## nickel monoaluminide in P213, no. 198
HSEsol results
remark: without LO-TO splitting
top optical phonon: 400 cm⁻¹

## tantalum hemihydride in I41/amd, no. 141
HSE06 results
density of states within about 0.4 eV of the Fermi level: 0.419 states/eV per atom

## lead(II) titanate in Pm-3m, no. 221, in the PbWO3 lattice
LDA results
lowest optical phonon at the zone centre (negative if imaginary): -197.2 cm⁻¹

## alpha-Ti in P63/mmc, -0.5% uniaxial strain along [11-20]
AM05 results
remark: without LO-TO splitting
top optical phonon: 193 cm⁻¹